- WCu5PtNi (I4mm): r2SCAN meta-GGA N(E) within ~0.4 eV of EF 0.751 states/eV per atom
- HgZn2S3 (P21), (110)-oriented surface, 7.6 Å slab: r2SCAN+D3(BJ) ionization potential (IP) 6.3 eV
- CaRhAl5 (P4/mmm), Zr_Ca center, 1/4 substitution: r2SCAN meta-GGA N(E) within ~0.4 eV of EF 0.280 states/eV per atom
- Ag3Sn, (0001) film, about 7 Å thick, with Pb for the outermost Sn: DFT-LDA WF 4.7 eV
- In2GaAl3P6 (P3m1), Si substituting for In (site 1 of 2), 1 in 6: DFT (PBEsol) ΔE_sub 0.6 eV
- LaTlSSe (R3m), (11-20)-oriented surface, 4.3 Å slab: N12-SX theoretical direct gap Eg,dir 3.278 eV
- Sn4Si3Ge5 (P3m1), V_Ge^× center (next to 3 Si and 1 Sn), 36-atom supercell, referenced to the pure elements: r2SCAN+D3(BJ) (remark: doubtful: it includes the strain energy of another functional's geometry) ΔEf 2.0 eV
- Ni4AgAl5 (P4/mmm), (110)-oriented surface, 6.1 Å slab: HSE06 hybrid DFT (remark: doubtful: it includes the strain energy of another functional's geometry) surface energy per unit area 1.6 J/m2
- SrPtAl6 (P4/mmm), Ag_Pt center, 1/4 substitution: DFT (PBEsol) N(E) within ~0.4 eV of EF 0.287 states/eV per atom
- Pt2Cu (Pnma), (100)-oriented surface, 7.6 Å slab: r2SCAN meta-GGA WF 5.4 eV
- IrRhCoAl3 (P4mm), (110)-oriented surface, 4.2 Å slab: r2SCAN meta-GGA mean NN distance 2.490 Å, z_max − z_min of the slab's atomic positions 2.330 Å, minimum interatomic distance 2.462 Å
- In3Ga3SeTe5 (Cm): rVV10 bulk modulus K 25 GPa